Crystal  Space group  System  Theory  Hf Bader charge q (ground state) [e]  Change in Hf Bader charge relative to the perfect crystal [e]
monoclinic HfO2  P21/c  N on O's site next to interstitial H, charge +2, on the O site with 3 Hf at 2.04 to 2.14 Å, atom: Hf with 6 O at 2.08 to 2.21 Å and 1 N at 2.27 Å, 2.3 Å from the defect  r²SCAN  2.62  -0.03